r2SCAN+rVV10 run on MnIrSb6 (space group C2/m) finished: largest spin moment within a sphere = 3.27 μB, mean spin splitting in the top 1 eV of filled states = 0.086 eV, mean spin splitting in the bottom 1 eV of empty states = 0.12 eV, largest spin polarisation of a current = 13 %, best other order less best altermagnet = 59 meV per magnetic atom
r²SCAN run on Ag2Rh3O8 (space group C2/m, monoclinic) finished: largest spin moment within a sphere = 0.48 μB
r²SCAN run on UCuGa (space group P63/mmc) finished: largest spin moment within a sphere = 2.32 μB, best other order less best altermagnet = -397 meV per magnetic atom
r²SCAN run on Ba4Bi3MnO12 (space group Im-3m, cubic) finished: largest spin moment within a sphere = 3.01 μB
r²SCAN run on MnZrS3 (space group P21/m, monoclinic) finished: largest spin moment within a sphere = 4.22 μB
r²SCAN run on Cr2FeB2 (space group Immm, orthorhombic) finished: largest spin moment within a sphere = 1.31 μB
r²SCAN run on ScCr2C2 (space group Fddd) finished: largest spin moment within a sphere = 0.79 μB
r²SCAN run on BaCuCrSe3 (space group P21/m, monoclinic) finished: largest spin moment within a sphere = 2.96 μB